Formula & Case & Method & Remark & Lower limit on the imaginary-mode frequency ν_i at the saddle point [1/cm] \\
\hline
silicon (100) surface in the 2×1 reconstruction with one chlorine atom at each end of every dimer & etch step Cl2(g) → Cl (held as an anion, near the surface but with no covalent bond to it) + Cl (on the site's own Si and its neighbour Ge), with the surface's Si-Ge parted (the first reaction of Cl2 near the Si-Ge back bond of (*Ge)2(*GeCl)SiCl; Ge in place of three of the site's Si neighbours), 1.18 nm² surface cell & r2SCAN+rVV10 & so low a frequency is only rough & 80 \\